According to r2SCAN+rVV10, a free-standing (101) film of 5 cation layers cut from tetragonal (P42/nmc) HfO2 (indexed on a 3.6 × 3.6 × 5.2 Å cell, with 3 H2O taken up on each face per 45 Å² cell) (remark: not checked against measurements) has an energy of the crystal that it was cut from relative to the bulk monoclinic (P21/c) phase of 127.8 meV per cation.
At the r2SCAN on r2SCAN+rVV10 geometries level, a free-standing (101) film of 8 cation layers cut from polar orthorhombic (Pca21) ZrO2 (polar axis c, with 5 H2O taken up on each face per 37 Å² cell) (remark: not checked against measurements) shows an energy of the crystal that it was cut from relative to the bulk monoclinic (P21/c) phase of 50.0 meV per cation.